According to r²SCAN, of the electrons alone, TaO2(OCN) [P2_1, #4] has a refraction index of 1.892 and a birefringence Δn of 0.287.

At the LDA, of the electrons alone, at long wavelengths level, Mg(SCN)2 [C2/m, #12] shows a refraction index of 1.983 and a birefringence Δn of 0.587.

According to r²SCAN, of the electrons alone, at long wavelengths, Na11Te4F3 [I4mm, #107] has a refraction index of 1.954 and a birefringence Δn of 0.041.

At the r²SCAN, of the electrons alone, at long wavelengths level, MoMn2P12 [C2/c, #15] shows a refraction index of 4.429 and a birefringence Δn of 0.107.

According to r²SCAN, of the electrons alone, at long wavelengths, Lu(BF4)F2 [Pnma] has a refraction index of 1.422 and a birefringence Δn of 0.045.

According to r²SCAN, of the electrons alone, at long wavelengths, Na2MgGeS4 [I-42m, #121] has a refraction index of 2.116 and a birefringence Δn of 0.122.

According to r²SCAN, of the electrons alone, at long wavelengths, Sc3IF8 [I4mm, #107] has a refraction index of 1.646 and a birefringence Δn of 0.003.

According to r²SCAN, of the electrons alone, at long wavelengths, cubic K2LiAlF6 [Fm-3m] has a refraction index of 1.420 and a birefringence Δn of 0.000. Experimentally, K2LiAlF6 (phase not stated) has a refractive index of 1.391 (single crystal, at 589 nm, in the basal plane).

At the r²SCAN, of the electrons alone, at long wavelengths level, LiHfF5 [I-4, #82] shows a refraction index of 1.435 and a birefringence Δn of 0.006.

According to r²SCAN, of the electrons alone, at long wavelengths, rhombohedral PbZrO3 [R3c, #161] has a refraction index of 2.346 and a birefringence Δn of 0.053. In the lab, PbZrO3 (Pbam) shows a refractive index of 2.2 (at 589 nm, greatest principal value).

At the r²SCAN, of the electrons alone, at long wavelengths level, ZnInGaO4 [R3m, #160] shows a refraction index of 2.020 and a birefringence Δn of 0.011.

According to r²SCAN, of the electrons alone, at long wavelengths, post-perovskite CaSnO3 has a refraction index of 1.980 and a birefringence Δn of 0.080.

According to r²SCAN, of the electrons alone, at long wavelengths, Pb(HCO2)(OH) [P-1] has a refraction index of 1.794 and a birefringence Δn of 0.142.

At the r²SCAN, of the electrons alone level, Li4SrP2 [R-3m, #166] shows a refraction index of 2.583 and a birefringence Δn of 0.139.

At the r²SCAN, of the electrons alone, at long wavelengths level, NaSbTe2 [Fd-3m, #227] shows a refraction index of 3.727 and a birefringence Δn of 0.000.

At the r²SCAN, of the electrons alone, at long wavelengths level, Sc2WO6 [P321, #150] shows a refraction index of 2.212 and a birefringence Δn of 0.086.

According to PBEsol, of the electrons alone, at long wavelengths, B1 BaO has a refraction index of 2.069 and a birefringence Δn of 0.000. As measured, BaO (Fm-3m) has a refractive index of 1.98 (at 589.3 nm, 293 K).

According to r²SCAN, of the electrons alone, at long wavelengths, BaTi2SnO6 [R3m] has a refraction index of 2.459 and a birefringence Δn of 0.247.

At the r²SCAN, of the electrons alone, at long wavelengths level, KSnF3 [R3c, #161] shows a refraction index of 1.572 and a birefringence Δn of 0.012.

According to r²SCAN, of the electrons alone, NbO2F [P3m1, #156] has a refraction index of 1.954 and a birefringence Δn of 0.434.

According to r²SCAN, of the electrons alone, at long wavelengths, CaZrF6 [P-1, #2] has a refraction index of 1.567 and a birefringence Δn of 0.036.

According to r²SCAN, of the electrons alone, at long wavelengths, PbBeGeO4 [R3] has a refraction index of 1.917 and a birefringence Δn of 0.007.

According to r²SCAN, of the electrons alone, at long wavelengths, RbVB2O6 [Pna2_1, #33] has a refraction index of 1.820 and a birefringence Δn of 0.287.

According to r²SCAN, of the electrons alone, LiTmO2 [Pnma, #62] has a refraction index of 1.867 and a birefringence Δn of 0.102.